Ca2Ga3Al5 (space group Ibam) by r²SCAN → electrons per atom (filled shells, Ga 4s) 1.1, band centre from the Fermi level (filled shells, Ga 4s) -7.09 eV, electrons per atom (filled shells, Ga 4p) 2.6, band centre from the Fermi level (filled shells, Ga 4p) -3.41 eV, electrons per atom (filled shells, Al 3p) 2.3, band centre from the Fermi level (filled shells, Al 3p) -3.78 eV
Pt<sub>2</sub>PdBaSi<sub>2</sub> (space group P-3m1, no. 164) by r²SCAN → electrons per atom (filled shells, Si 3p) 3.0, band centre from the Fermi level (filled shells, Si 3p) -4.01 eV
C<sub>8</sub>H<sub>16</sub>N<sub>2</sub>O<sub>12</sub>Se<sub>2</sub>V<sub>2</sub> (space group P-1, no. 2) by r2SCAN+rVV10 → electrons per atom (filled shells, C 2p) 2.5, band centre from the valence band top (filled shells, C 2p) -6.82 eV, electrons per atom (filled shells, O 2p) 4.7, band centre from the valence band top (filled shells, O 2p) -4.45 eV, electrons per atom (filled shells, Se 4p) 2.0, band centre from the valence band top (filled shells, Se 4p) -6.43 eV
CaBiRuO6 (space group P-31c) by r²SCAN → electrons per atom (filled shells, O 2p) 4.9, band centre from the valence band top (filled shells, O 2p) -2.74 eV
CmWN<sub>3</sub> (space group Ama2, no. 40) by r²SCAN → electrons per atom (filled shells, Cm 6d) 1.3, band centre from the valence band top (filled shells, Cm 6d) -2.98 eV, electrons per atom (filled shells, Cm 5f) 7.1, band centre from the valence band top (filled shells, Cm 5f) -1.68 eV, electrons per atom (filled shells, W 5d) 3.4, band centre from the valence band top (filled shells, W 5d) -4.03 eV
BaCaZn17 (space group R3m) by r²SCAN → electrons per atom (filled shells, Ba 5p) 6.0, band centre from the Fermi level (filled shells, Ba 5p) -13.05 eV, electrons per atom (filled shells, Zn 3d) 10, band centre from the Fermi level (filled shells, Zn 3d) -7.61 eV
C<sub>2</sub>H<sub>6</sub>Se<sub>2</sub> (space group Fdd2, no. 43) by r2SCAN+rVV10 → electrons per atom (filled shells, C 2p) 3.4, band centre from the valence band top (filled shells, C 2p) -5.21 eV, electrons per atom (filled shells, H 1s) 0.6, band centre from the valence band top (filled shells, H 1s) -5.76 eV, electrons per atom (filled shells, Se 4p) 4.1, band centre from the valence band top (filled shells, Se 4p) -2.39 eV
CuNiBaSi (space group P-3m1, no. 164) by r²SCAN → electrons per atom (filled shells, Si 3p) 3.7, band centre from the Fermi level (filled shells, Si 3p) -3.12 eV